DFT results

crystal & case & theory & remark & result \\
\hline
gas-phase reaction GaH3(PMe3) → GaH3 + PMe3 & - & ωB97M(2)//PBE0-D3(BJ) & this method missed its lab check & bond dissociation enthalpy at 298 K 97.7 kJ/mol \\
the gas-phase reaction NbF4(NH2) → NbF4 + NH2 & - & CCSD(T)//PBE0-D3(BJ) & not checked against measurements & bond dissociation enthalpy at 298 K 346.0 kJ/mol \\
gas-phase reaction TaCl4(NEt2) → TaCl3(NEt2) + Cl & - & r2SCAN-D4//PBE0-D3(BJ) & - & bond dissociation enthalpy at 298 K 374.8 kJ/mol \\
gas-phase reaction CuCl(NH3) → CuCl + NH3 & - & r2SCAN-D4//PBE0-D3(BJ) & this method missed its lab check & bond dissociation enthalpy at 298 K 191.6 kJ/mol \\
the gas-phase reaction SiH3(NEt2) → SiH2(NEt2) + H & - & PBE0-D3(BJ) & - & bond dissociation enthalpy at 298 K 350.2 kJ/mol; reaction entropy at 298 K and 1 bar 116 J/(mol K) \\
the gas-phase reaction WCl(OiPr)5 → W(OiPr)5 + Cl & - & ωB97M-V//PBE0-D3(BJ) & - & bond dissociation enthalpy at 298 K 329.6 kJ/mol; Gibbs energy of reaction at 298 K and 1 bar 284 kJ/mol; Gibbs energy of reaction at 500 K and 1 bar 253 kJ/mol; Gibbs energy of reaction at 700 K and 1 bar 222 kJ/mol \\
gas-phase reaction AlCl2(acac) → AlCl2 + acac & acac: acetylacetonato & r2SCAN-D4//PBE0-D3(BJ) & not checked against measurements & bond dissociation enthalpy at 298 K 572.5 kJ/mol \\
the gas-phase reaction ZnMe(NCO) → ZnMe + NCO & - & CCSD(T)//PBE0-D3(BJ) & not checked against measurements & bond dissociation enthalpy at 298 K 460.1 kJ/mol \\
the gas-phase reaction Ag(hfac)(PH3) → Ag(hfac) + PH3 & hfac: hexafluoroacetylacetonato & ωB97M(2)//PBE0-D3(BJ) & not checked against measurements & bond dissociation enthalpy at 298 K 123.7 kJ/mol \\
gas-phase reaction ReCp(CO)2(NCMe) → ReCp(CO)(NCMe) + CO & NCMe: acetonitrile & CCSD(T)//PBE0-D3(BJ) & not checked against measurements; a ground state's spin is unsure & bond dissociation enthalpy at 298 K 267.4 kJ/mol \\
gas-phase reaction Zn(iPrCp)2 → Zn(iPrCp) + iPrCp & - & PBE0-D3(BJ) & not checked against measurements & bond dissociation enthalpy at 298 K 241.7 kJ/mol; reaction entropy at 298 K and 1 bar 218 J/(mol K) \\
the gas-phase reaction PdCp(allyl) → Pd(allyl) + Cp & - & ωB97M(2)//PBE0-D3(BJ) & not checked against measurements & bond dissociation enthalpy at 298 K 349.5 kJ/mol \\
gas-phase reaction MgCp2(OH2) → MgCp2 + H2O & - & PBE0-D3(BJ) & not checked against measurements & bond dissociation enthalpy at 298 K 21.5 kJ/mol; reaction entropy at 298 K and 1 bar 107 J/(mol K) \\
gas-phase reaction VOCl3 → VCl3 + O & - & r2SCAN-D4//PBE0-D3(BJ) & not checked against measurements & bond dissociation enthalpy at 298 K 593.4 kJ/mol \\
gas-phase reaction NbF4(NHMe) → NbF4 + NHMe & - & CCSD(T)//PBE0-D3(BJ) & not checked against measurements & bond dissociation enthalpy at 298 K 330.9 kJ/mol \\
gas-phase reaction NBr3 → NBr2 + Br & - & CCSD(T)//PBE0-D3(BJ) & not checked against measurements & bond dissociation enthalpy at 298 K 117.1 kJ/mol \\